Calculated properties

At the DFT-LDA level, 4H(b)-TaSe2 shows a N(E) within ~0.4 eV of EF of 0.558 states/eV per atom. At the r2SCAN+rVV10 level, the (010) surface plane of monoclinic LaCrOSe2 (C2/m, #12) (slab thickness = 7.7 Å) shows a valence band maximum below the vacuum level of 3.68 eV. At the DFT-LDA level, a (001)-cut slab of BaSnCuSe3 (thickness t ≈ 9 Å (ordered-cell indices), Te substitution at the outermost Se sites) shows a N(E) within ~0.2 eV of EF of 0.314 states/eV per atom. At the HISS level, the (001) surface plane of monoclinic Ca2SiO4 (C2/c, #15) (slab thickness = 5.9 Å) shows an electron affinity χ of 1.96 eV. According to AM05, a Bi_Mo center in rhombohedral Mo3Te4 (R-3, #148) (on 1 of 12 sublattice sites) (remark: doubtful: it includes the strain energy of another functional's geometry) has an energy of substitution of 2.50 eV. At the DFT (PBEsol) level, a neutral V_Zr center (site 2 of 3) in monoclinic Zr5S8 (C2/m, #12) (26-site supercell) shows a N(E) within ~0.4 eV of EF of 0.326 states/eV per atom. According to r2SCAN meta-GGA, an Y_Sc center in 2H-ScCuO2 (P63/mmc, #194) (on 1 of 8 sublattice sites) has a cell parameter a of 3.258 Å, a cell parameter along the c axis of 11.34 Å, an average distance from the dopant site to its 6 nearest neighbors of 2.232 Å and an atomic volume change ΔΩ/Ω0 of 2.529 %. According to r2SCAN meta-GGA, a Ga_Pb center (site 2 of 7) in triclinic Pb7S3Se3Te (P1, #1) (on 1 of 14 sublattice sites) has an energy of substitution of 1.06 eV.